How well do first-principles methods describe Ca(H2PO2)2 (C2/c)?

Density: measured: 2.02 g/cm³ (monoclinic) | calculated: DFT (r2SCAN) 2.01 g/cm³; r2SCAN+rVV10 2.1 g/cm³
Formation energy: measured: -1752.7 kJ/mol, or -1.6514 eV/atom (formation enthalpy, single crystal, 298 K) | calculated: DFT (r2SCAN) -1.618 eV/atom; r2SCAN+rVV10 -1.636 eV/atom